Relaxed structures from a DFT study of MoO2(acac)2 adsorbed on Mo(321)

They can include metastable forms and reference structures, such as a clean host or a free molecule. Learned potentials proposed many of the starting structures, and made any amorphous part.

A slab (C10H14Mo100O6), relaxed in rev-vdW-DF2 with the first 45 atoms held:
130
Lattice="13.6343 0 0 -5.9991 12.2436 0 0 0 27.5" pbc="T T F"
Mo 0 0 6
Mo 2.363 1.36 6
Mo 4.727 2.721 6
Mo 7.09 4.081 6
Mo 9.453 5.442 6
Mo -1.818 6.802 6
Mo 0.545 8.162 6
Mo 2.909 9.523 6
Mo 5.272 10.883 6
Mo 9.271 0.291 6.841
Mo 11.635 1.652 6.841
Mo 0.364 3.012 6.841
Mo 2.727 4.373 6.841
Mo 5.09 5.733 6.841
Mo 7.453 7.093 6.841
Mo -3.818 8.454 6.841
Mo -1.454 9.814 6.841
Mo 0.909 11.175 6.841
Mo 4.908 0.583 7.683
Mo 7.272 1.943 7.683
Mo 9.635 3.304 7.683
Mo -1.636 4.664 7.683
Mo 0.727 6.025 7.683
Mo 3.09 7.385 7.683
Mo 5.454 8.745 7.683
Mo 7.817 10.106 7.683
Mo -3.454 11.466 7.683
Mo 0.545 0.875 8.525
Mo 2.909 2.235 8.525
Mo 5.272 3.595 8.525
Mo 7.635 4.956 8.525
Mo 9.998 6.316 8.525
Mo -1.272 7.677 8.525
Mo 1.091 9.037 8.525
Mo 3.454 10.397 8.525
Mo 5.817 11.758 8.525
Mo 9.817 1.166 9.366
Mo 12.18 2.526 9.366
Mo 0.909 3.887 9.366
Mo 3.272 5.247 9.366
Mo 5.636 6.608 9.366
Mo 7.999 7.968 9.366
Mo -3.272 9.328 9.366
Mo -0.909 10.689 9.366
Mo 1.454 12.049 9.366
Mo 3.088 0.116 10.222
Mo 5.461 1.475 10.218
Mo 7.808 2.821 10.216
Mo 10.186 4.187 10.225
Mo -1.094 5.549 10.21
Mo 1.287 6.916 10.207
Mo 3.637 8.291 10.211
Mo 5.996 9.64 10.212
Mo -5.269 10.996 10.214
Mo 12.388 0.425 11.066
Mo 1.121 1.78 11.05
Mo 3.496 3.134 11.06
Mo 5.852 4.485 11.065
Mo 8.198 5.858 11.072
Mo -3.059 7.22 11.086
Mo -0.704 8.575 11.079
Mo 1.669 9.947 11.072
Mo 4.025 11.323 11.073
Mo 7.969 0.695 11.905
Mo 10.361 2.055 11.893
Mo -0.882 3.428 11.898
Mo 1.477 4.791 11.874
Mo 3.869 6.149 11.909
Mo 6.18 7.519 11.901
Mo 8.578 8.896 11.892
Mo -2.706 10.211 11.903
Mo -0.371 11.577 11.87
Mo 3.643 0.946 12.731
Mo 5.982 2.311 12.849
Mo 8.386 3.68 12.767
Mo 10.806 5.04 12.839
Mo -0.464 6.418 12.753
Mo 1.848 7.794 12.764
Mo 4.174 9.174 12.774
Mo 6.545 10.502 12.761
Mo -4.735 11.874 12.778
Mo 12.899 1.243 13.464
Mo 1.596 2.618 13.468
Mo 3.917 4.021 13.479
Mo 8.61 6.752 13.501
Mo -0.209 9.421 13.475
Mo 2.176 10.797 13.472
Mo 4.506 12.191 13.466
Mo -2.527 7.943 13.578
Mo 6.41 5.238 13.686
Mo 1.982 5.613 14.236
Mo 4.364 6.972 14.238
Mo 6.678 8.322 14.225
Mo -4.562 9.694 14.197
Mo -2.204 10.987 14.195
Mo 6.178 0.241 14.339
Mo -0.246 4.239 14.307
Mo 8.529 1.651 14.393
Mo 10.984 2.929 14.371
O 10.283 6.226 14.562
C 5.544 3.517 15.15
Mo 8.921 4.708 15.18
H 4.446 3.71 15.41
C 5.738 2.048 15.516
O 9.545 2.707 15.729
O 6.986 1.507 15.833
C 6.305 4.585 15.869
O -1.383 3.819 15.998
H 3.691 1.822 16.235
O 7.482 4.217 16.45
H 4.526 5.782 16.375
C 4.717 1.604 16.562
H 4.796 0.518 16.755
C 5.526 5.516 16.785
H 0.135 1.804 16.854
O 10.025 5.097 16.997
H 6.099 6.434 16.981
C -1.254 3.378 17.241
H 0.875 3.328 17.351
H 4.928 2.122 17.518
C 0.019 2.658 17.545
H 5.339 5.014 17.756
C 10.238 4.396 18.032
C 11.393 3.573 18.187
H 0.058 2.307 18.583
H 8.308 3.994 18.779
C 9.233 4.47 19.146
H 11.546 3.104 19.159
H 8.988 5.522 19.352
H 9.569 3.972 20.063
